Rh4GeAs3 (space group Pm, #6) | r²SCAN | reflectance (450 nm) 49 % | reflectance (550 nm) 52 % | reflectance (633 nm) 52 % | reflectance (650 nm) 51 %
V2CSb (space group P6_3/mmc, #194) | r²SCAN | electrons per atom (filled shells, V 3d) 3.9 | band centre from the Fermi level (filled shells, V 3d) -2.57 eV | electrons per atom (filled shells, C 2p) 3.4 | band centre from the Fermi level (filled shells, C 2p) -4.40 eV | electrons per atom (filled shells, Sb 5s) 1.6 | band centre from the Fermi level (filled shells, Sb 5s) -10.19 eV